DFT results

- SnGeSiN$_{4}$ (Pm), -3.6% biaxial strain in the (100) plane, other dimensions held: DFT-PBEsol energy difference ΔE with respect to the unstrained lattice 40.43 meV atom⁻¹, average in-plane stress (tensile positive) -14.55 GPa
- wurtzite aluminum phosphide, +1% biaxial strain in the (0001) plane: revPBE+D3(BJ) energy difference ΔE with respect to the unstrained lattice 2.377 meV atom⁻¹, average in-plane stress (tensile positive) 1.941 GPa
- GeSi$_{13}$ (R3m), +3.6% biaxial strain in the (0001) plane: PET-OMat-S (machine-learned potential) energy difference ΔE with respect to the unstrained lattice 31.87 meV atom⁻¹, average in-plane stress (tensile positive) 6.429 GPa
- TaVMoO$_{8}$ (Cm), -0.75% biaxial strain in the (010) plane: MACE-MPA-0 (machine-learned potential) energy difference ΔE with respect to the unstrained lattice 1.142 meV atom⁻¹, average in-plane stress (tensile positive) -1.797 GPa
- YSc2InN4 (I-4m2), +1.5% biaxial strain in the (001) plane: DFT-PBEsol energy difference ΔE with respect to the unstrained lattice 6.065 meV atom⁻¹, average in-plane stress (tensile positive) 5.067 GPa
- Ge$_{2}$SSe$_{3}$ (C2), +2% biaxial strain in the (100) plane: DFT-PBE energy difference ΔE with respect to the unstrained lattice 0.865 meV atom⁻¹, average in-plane stress (tensile positive) 0.288 GPa
- ScGaAl$_{2}$O$_{6}$ (R3), +1.5% biaxial strain in the (0001) plane: DFT-PBE energy difference ΔE with respect to the unstrained lattice 5.749 meV atom⁻¹, average in-plane stress (tensile positive) 6.407 GPa
- In$_{2}$AlGaO$_{6}$ (Cm), +3% biaxial strain in the (100) plane: PET-OMat-S (machine-learned potential) energy difference ΔE with respect to the unstrained lattice 9.038 meV atom⁻¹, average in-plane stress (tensile positive) 4.447 GPa
- TiSnS$_{4}$, atomically thin sheet, -1% biaxial strain in its plane: DFT-PBE energy difference ΔE with respect to the unstrained lattice 2.541 meV atom⁻¹, average in-plane stress (tensile positive) -0.883 N/m
- indium monosulfide, atomically thin sheet, +6% biaxial strain in its plane: DFT-PBEsol energy difference ΔE with respect to the unstrained lattice 50.71 meV atom⁻¹, average in-plane stress (tensile positive) 3.764 N/m
- rhombohedral barium titanate, -1.6% biaxial strain in the (0001) plane: PET-MAD-S 1.6 (machine-learned potential) energy difference ΔE with respect to the unstrained lattice 6.617 meV atom⁻¹, average in-plane stress (tensile positive) -5.287 GPa
- thorium digermanide (I4$_{1}$/amd), -2.25% biaxial strain in the (001) plane, other dimensions held: SevenNet-0 (machine-learned potential) energy difference ΔE with respect to the unstrained lattice 13.03 meV atom⁻¹, average in-plane stress (tensile positive) -4.201 GPa
- InAlO$_{3}$ (R3m), -3% biaxial strain in the (11-20) plane, other dimensions held: r²SCAN+rVV10 energy difference ΔE with respect to the unstrained lattice 32.32 meV atom⁻¹, average in-plane stress (tensile positive) -16.36 GPa
- beta-gallium(II) sulfide (P6$_{3}$/mmc), -2.25% biaxial strain in the (0001) plane, other dimensions held: DFT (LDA) energy difference ΔE with respect to the unstrained lattice 10.96 meV atom⁻¹, average in-plane stress (tensile positive) -3.966 GPa
- Sr$_{2}$BiTaO$_{6}$ (R$\bar{3}$), +3% biaxial strain in the (0001) plane, other dimensions held: optB88-vdW energy difference ΔE with respect to the unstrained lattice 26.12 meV atom⁻¹, average in-plane stress (tensile positive) 8.509 GPa
- Hg$_{6}$SeS$_{2}$Te$_{3}$ (P31m), -2.25% biaxial strain in the (10-10) plane: Stillinger-Weber (force field) energy difference ΔE with respect to the unstrained lattice 6.668 meV atom⁻¹, average in-plane stress (tensile positive) -1.629 GPa